Calculated properties

With HSE06@PBE, we obtain for the TaNbO5 (010) surface (P21/m, no. 11) (9.6 Å thick layer) an electron affinity of 3.4 eV.

Calculations on the (110) surface plane of aluminum arsenide (AlAs) (10.0 Å thick layer) with MS2 yield an electron affinity of 4.6 eV. In the lab, AlAs (F-43m) shows an electron affinity of 3.5 eV (approximate value).